compound	system	method	remark	result
tetragonal HfO2:Ce (P42/nmc, Ce at 12.5% of cations)	lattice-matched to the polar phase's (001) plane under +2% biaxial strain, own minimum-energy orientation, cation disorder from a single Hf28Ce4O64 SQS	HSE06 on r2SCAN+rVV10 geometries	not checked against measurements; the tetragonal cell is distorted, and is tetragonal only on average	calculated Eg (counting any defect levels) 4.0 eV
180° polarization domain wall on (11-20) in wurtzite-structure MgTe	armchair IDB	HSE06 on r2SCAN+rVV10 geometries	not checked against measurements; small changes of the gap are unreliable	calculated Eg (of a single domain, on the supercell's k-mesh) 3.3 eV; calculated Eg (with the walls, on the supercell's k-mesh) 3.3 eV; valence-band edge shift with respect to the single domain 0.08 eV; ΔEc relative to a single domain 0.02 eV
wz-AlN with Sc on 33.3% of all cation sites, added plane by plane to adjacent (0001) layers	unstressed, Al32Sc16N48 simulation cell, collective (uniform) polarization switching through a layered hexagonal intermediate structure	HSE06 on r2SCAN+rVV10 geometries	-	calculated Eg (at the transition state) 3.7 eV
Zn-V codoped zincblende AlN with 8.33% and 4.17% of the cations replaced, respectively	fully relaxed Al42Zn4V2N48 supercell, one special quasi-random structure	r2SCAN+rVV10	the same calculation in HSE06 missed its lab check	calculated Eg (counting any defect levels) 0.5 eV
Zn and V co-doped wurtzite AlN (16.7% and 8.33% of cation sites, respectively)	fully relaxed Al36Zn8V4N48 supercell, one special quasi-random structure	DFT-HSE06	this method missed its lab check	calculated Eg (counting any defect levels) 1.7 eV
Zn and Hf co-doped wurtzite AlN (16.7% and 16.7% of cation sites, respectively)	(0001) layer biaxially strained by -1%, one Al32Zn8Hf8N48 quasirandom cell, no configurational averaging	HSE06 on r2SCAN+rVV10 geometries	this method missed its lab check	calculated Eg (counting any defect levels) 3.1 eV
wurtzite Al0.67Sc0.33N with Ge on 18.8% of the cation sites and compensating vacancies on 6.25% of the cation sites	stress-free, one quasi-random Al20Sc16Ge9N48 cell	DFT (LDA)	the same calculation in HSE06 missed its lab check	calculated Eg (counting any defect levels) 2.3 eV
rutile TiO2 supercell (8 formula units) with 1 Sn substituting for Ti	film of Cm symmetry, (110) orientation, epitaxially clamped to SnO2	HSE06 on r2SCAN+rVV10 geometries	not checked against measurements	calculated Eg 3.6 eV
rock salt GaN with Mg on 8.33% of the cation sites and Ti on 8.33% of the cation sites	stress-free, one quasi-random Ga40Mg4Ti4N48 cell	DFT-r2SCAN	the same calculation in HSE06 missed its lab check	calculated Eg (counting any defect levels) 1.8 eV
SrTiO3/BaTiO3 superlattice (perovskite structure, (001) orientation)	2 and 2 cation planes in turn, stress-free, space group Cm	DD-PBE0 on r2SCAN+rVV10 geometries	not checked against measurements	calculated Eg 3.5 eV
180° polarization domain wall on (10-10) in wurtzite-structure InN	zigzag IDB*, -2% biaxial strain in the c-plane	HSE06 on r2SCAN+rVV10 geometries	not checked against measurements; small changes of the gap are unreliable	calculated Eg (of a single domain, on the supercell's k-mesh) 0.7 eV; calculated Eg (with the walls, on the supercell's k-mesh) 0.8 eV; valence-band edge shift with respect to the single domain 0.00 eV; ΔEc relative to a single domain 0.05 eV
brookite TiO2 with 1 Ti replaced by Si in a cell of 16 formula units	SG P1, stress = 0	HSE06 on r2SCAN+rVV10 geometries	not checked against measurements; the brookite cell's phonons weren't tested	calculated Eg 3.9 eV
wurtzite Al0.75Sc0.25N:Zr with 6.25% cation-site substitution and 2.08% of cation sites vacant for charge compensation	fully relaxed Al32Sc12Zr3N48 supercell, one special quasi-random structure	DFT-HSE06	this method missed its lab check	calculated Eg (counting any defect levels) 3.7 eV
polar orthorhombic (Pca21) ZrO2 with Lu on 3.12% of the cation sites and Ta on 3.12% of the cation sites	stress-free, one quasi-random Zr30LuTaO64 cell, lowest unconstrained path found for polarization reversal in 32 formula units	HSE06 on r2SCAN+rVV10 geometries	-	calculated Eg (at the transition state) 5.5 eV
monoclinic (P21/c) ZrO2 with Ge on 12.5% of the cation sites, with the dopants clustered on neighbouring sites	stress-free, Zr28Ge4O64 cell	DFT-PBEsol	not checked against measurements; the monoclinic phase is strongly distorted	calculated Eg (counting any defect levels) 3.4 eV
polar orthorhombic (Pca21) HfO2 with Pb on 9.38% of the cation sites and compensating vacancies on 4.69% of the O sites	stress-free, one quasi-random Hf29Pb3O61 cell	HSE06 on r2SCAN+rVV10 geometries	not checked against measurements	calculated Eg (counting any defect levels) 4.1 eV
Ruddlesden-Popper Sr5Ti4O13	(001) film at -0.5% biaxial strain, space group Ccce	HSE06 on r2SCAN+rVV10 geometries	not checked against measurements	calculated Eg 3.4 eV
Ba-doped SrHfO3 perovskite (6 Ba replacing Sr per 8 f.u.)	single stress-free SQS cell, P2/m	HSE06 on r2SCAN+rVV10 geometries	not checked against measurements; its symmetry isn't settled	calculated Eg 5.3 eV
HfO2 (polar orthorhombic, Pca2_1) with Al on 6.25% of cation sites and O-site vacancies of which 1.56% of O sites are compensating and 1.56% uncompensated	zero pressure, single Hf30Al2O62 SQS realization, uniform (no nucleation or domain walls) switching via Pbcm with through-plane O displacement past the cations	HSE06 on r2SCAN+rVV10 geometries	-	calculated Eg (at the transition state) 2.1 eV
tetragonal P42/nmc Hf0.5Zr0.5O2 with Ba substituting 6.25% of the cation sites and charge-compensating vacancies on 3.12% of the O sites	lattice-matched to the polar phase's (001) plane under -2% biaxial strain, own minimum-energy orientation, cation disorder from a single Hf15Zr15Ba2O62 SQS	HSE06 on r2SCAN+rVV10 geometries	not checked against measurements; the tetragonal cell is distorted, and is tetragonal only on average	calculated Eg (counting any defect levels) 5.5 eV
polar orthorhombic ZrO2 (space group 29) with a cation-site Ce fraction of 6.25%	(001) film biaxially strained by 0%, one Zr30Ce2O64 SQS, P reversal in 32 f.u., lowest path found, path unconstrained	HSE06 on r2SCAN+rVV10 geometries	-	calculated Eg (at the transition state) 4.1 eV
wurtzite-type Al0.67Sc0.33N with gallium substituted on 16.7% of the cation sites	(0001) layer biaxially strained by +3%, one Al24Sc16Ga8N48 quasirandom cell, no configurational averaging	DFT-PBEsol	the same calculation in HSE06 missed its lab check	calculated Eg (counting any defect levels) 2.5 eV
wurtzite-type AlN with boron substituted on 4.17% of the cation sites	fully relaxed Al46B2N48 supercell, one special quasi-random structure	DFT-HSE06	this method missed its lab check	calculated Eg (counting any defect levels) 5.7 eV
wurtzite-type Al0.67Sc0.33N with boron substituted on 8.33% of the cation sites	(0001) layer biaxially strained by -1%, one Al28Sc16B4N48 quasirandom cell, no configurational averaging	HSE06 on r2SCAN+rVV10 geometries	this method missed its lab check	calculated Eg (counting any defect levels) 3.7 eV